Calculated properties

Al4 Pd1 Pt6 Y1 (I4̄m2) | the RPA on formation and cohesion (on r2SCAN's orbitals) | cohesive energy by the RPA: 5.57 eV per atom | formation energy by the RPA: -1.05 eV per atom
C2 N2 Se2 (P2₁2₁2₁) | the RPA on formation and cohesion (on r2SCAN's orbitals) | cohesive energy by the RPA: 4.19 eV per atom | formation energy by the RPA: 0.56 eV per atom
rock-salt SnSe (Fm3̄m) | the RPA on formation and cohesion (on r2SCAN's orbitals) | cohesive energy by the RPA: 3.27 eV per atom [lab value: SnSe (Pnma): cohesive energy = 619 kJ/mol (heats of formation)]
AlB2-type TaB₂ | the RPA on formation and cohesion (on r2SCAN's orbitals) | cohesive energy by the RPA: 7.08 eV per atom | formation energy by the RPA: -0.66 eV per atom [lab value: cohesive energy = 502.9 kcal/mol (derived from formation enthalpy at 298 K), formation enthalpy = -209.3 kJ/mol (298 K)]
P1 Sr1 (P6̄2m) | the RPA on formation and cohesion (on r2SCAN's orbitals) | cohesive energy by the RPA: 3.65 eV per atom | formation energy by the RPA: -1.21 eV per atom
Br1 Cu2 I1 (P3m1) | the RPA on formation and cohesion (on r2SCAN's orbitals) | cohesive energy by the RPA: 2.56 eV per atom | formation energy by the RPA: -0.35 eV per atom
Mg3BN3 (P63/mmc) | the RPA on formation and cohesion (on r2SCAN's orbitals) | cohesive energy by the RPA: 4.44 eV per atom | formation energy by the RPA: -1.01 eV per atom
Fe5 Sn1 (P3̄m1) | the RPA on formation and cohesion (on r2SCAN's orbitals) | cohesive energy by the RPA: 4.06 eV per atom
Sn1 Sr1 Te2 Y2 (P3̄m1) | the RPA on formation and cohesion (on r2SCAN's orbitals) | cohesive energy by the RPA: 4.47 eV per atom
Li1 S4 Sc1 Zn2 (P3m1) | the RPA on formation and cohesion (on r2SCAN's orbitals) | cohesive energy by the RPA: 3.83 eV per atom | formation energy by the RPA: -1.51 eV per atom
Bi1 Sc2 Te1 (P6̄m2) | the RPA on formation and cohesion (on r2SCAN's orbitals) | cohesive energy by the RPA: 4.22 eV per atom | formation energy by the RPA: -1.07 eV per atom
C5N4 (R3c) | the RPA on formation and cohesion (on r2SCAN's orbitals) | cohesive energy by the RPA: 5.38 eV per atom | formation energy by the RPA: 0.69 eV per atom
AsS2 (P21) | the RPA on formation and cohesion (on r2SCAN's orbitals) | cohesive energy by the RPA: 2.91 eV per atom | formation energy by the RPA: -0.15 eV per atom
Al6 O18 Sr7 Zr1 (R3̄) | the RPA on formation and cohesion (on r2SCAN's orbitals) | cohesive energy by the RPA: 5.84 eV per atom
Sn2 Sr1 Zn2 (P2₁/m) | the RPA on formation and cohesion (on r2SCAN's orbitals) | cohesive energy by the RPA: 2.49 eV per atom
Sc3Se4 (Cmmm) | the RPA on formation and cohesion (on r2SCAN's orbitals) | cohesive energy by the RPA: 4.94 eV per atom | formation energy by the RPA: -1.90 eV per atom